Calculated properties

formula	symmetry	case	functional	remark	result
Sn3S5Se	#8	-	rVV10	-	cell volume per atom 24.2 Å3/atom
SrBa3	#225	-	rMS-RPBEl	-	DOS near EF (about ±0.2 eV) 1.565 states/eV per atom; mean magnitude of the group velocity on the Fermi surface 2.340 10⁵ m/s
In2Ga2P3Sb	Cmm2	-	PBEsol	-	polycrystalline shear modulus in the Voigt-Reuss-Hill approximation 33.79 GPa; aggregate Young's modulus Y (VRH) 86.37 GPa; Poisson's ratio νH in the Hill approximation 0.278; empirically estimated Vickers hardness 5.103 GPa; longitudinal acoustic velocity (polycrystalline average) 4.730 km s⁻¹; S-wave velocity of the polycrystalline material 2.623 km s⁻¹
GaIn2AsPSb	#8	under +2.25% shear between [100] and [010]	SOGGA	-	lowest zone-centre optic mode frequency (negative when imaginary) 43.40 cm-1
In2C3N6	C2/m	-1.5% uniaxial strain along [100]	HSE06	-	distance from carbon to the furthest atom in its first coordination sphere 1.276 Å
ZnCu2Mg	#123	-	TM	-	E_f -0.05 eV/atom
ZnTl2Cl2	I4/mmm	on the lattice of HgTl2Cl2	PBEsol	without LO-TO splitting	ω_max(Γ) 146 cm-1
Al2NbTi3N2	#156	-	HSE06	doubtful: it includes the strain energy of another functional's geometry	E_f -1.17 eV/atom
Ga4InN3As2	#160	-	PBEsol	-	cell volume per atom 16.3 Å3/atom
yttrium oxysulphide	#164	with the lattice vectors of Bi2O2S	MACE-MPA-0 (machine-learned potential)	-	lowest zone-centre optic mode frequency (negative when imaginary) 109.0 cm-1
MoW4Ta	#35	-	PBEsol	-	DOS near EF (about ±0.2 eV) 0.420 states/eV per atom; polycrystalline shear modulus in the Voigt-Reuss-Hill approximation 136.3 GPa; aggregate Young's modulus Y (VRH) 354.4 GPa; direction-averaged Drude plasma frequency 6.765 eV; ⟨ρλ⟩ (orientational average) 9.266 10⁻¹⁶ Ω m²; Poisson's ratio νH in the Hill approximation 0.300
WSnS2Se2	P-6m2	-	r²SCAN+D3(BJ)	-	DOS near EF (about ±0.2 eV) 0.261 states/eV per atom
TaBaN2	#166	-	HISS	-	lowest zone-centre optic mode frequency (negative when imaginary) 71.08 cm-1
AgSr6N	#12	-	optB86b-vdW	-	DOS near EF (about ±0.2 eV) 0.798 states/eV per atom
BiCa2Ba2Te2Br	#139	-	SCAN+rVV10	doubtful	CBM effective mass 0.35 m0
Ba2GeSe4	#40	ε_biax = -1.6% in the (001) plane	HSE06	-	calculated minimum direct band gap 2.834 eV
In2PdSc	#123	-	PET-MAD-S 1.6 (machine-learned potential)	-	polycrystalline shear modulus in the Voigt-Reuss-Hill approximation 34.42 GPa; aggregate Young's modulus Y (VRH) 90.53 GPa; elastic constant C11 109.7 GPa; elastic constant C12 58.32 GPa; elastic constant C13 71.95 GPa; elastic constant C33 113.4 GPa
ε-iron	-	-	PET-OMat-S (machine-learned potential)	-	lowest zone-centre optic mode frequency (negative when imaginary) 256.9 cm-1
Mo2LaCsO8	#164	-	BEEF-vdW	-	E_f -2.56 eV/atom
In2GaP3	P3m1	-2.25% biaxial strain in the (0001) plane	GW (G0W0@PBE)	-	calculated minimum direct band gap 1.226 eV
Pd3Ru3Ge2Si	#174	-	HSE06	-	calculated VBM–CBM gap 0.00 eV
W2Ta2Se6TeS	#8	-	r²SCAN+rVV10	doubtful: it includes the strain energy of another functional's geometry	E_f -0.73 eV/atom
Nb2TiBaO8	#164	-1.5% uniaxial deformation along [11-20]	rev-vdW-DF2	-	cell volume per atom 17.3 Å3/atom
tricopper silicide	#123	-	r2SCAN	-	DOS near EF (about ±0.4 eV) 0.279 states/eV per atom